Calculated properties

According to r2SCAN+rVV10, from the optical spectrum, Li7Cu3AlGe4 in P-43m has an ωp,intra of 5.58 eV.

According to r²SCAN, CuBeSi3 in R3m has a magnetic moment per atom of 0.00 μB per atom.

At the r²SCAN level, Na3LiBe2F8 in #14 shows a bulk modulus of 43 GPa.

At the DD-RSH-CAM with spin-orbit coupling level, NaSrP in #189 shows a calculated band-gap energy of 2.27 eV.

At the r2SCAN with the gap of HSE06, with independent particles level, BaPbTi2O6 in #160 shows a largest principal refractive index at 532 nm of 2.50.

According to perturbation theory (r2SCAN), GaGe2SbTe6 in #163 has an optical dielectric constant (AMSET input) of 17.6.

At the r²SCAN level, Ba2YAlO5(100) surface in #11 shows a specific surface energy of 1.28 J/m².

At the r2SCAN+rVV10 level, CdSn2I6 in C2/m shows a magnetic moment per atom of 0.00 μB per atom.

At the r²SCAN level, TlAgZn2As2Se6(011) surface in #23 shows an IP of 5.43 eV.

At the HSE level, In4C6Te5 in #143 shows a calculated direct band gap of 0.05 eV.

According to HSE, Mg4P6N12Te in #186 has a calculated direct band gap of 4.98 eV.

At the r²SCAN level, Sc6O5N in #12 shows an average volume per atom of 11.1 A^3/atom.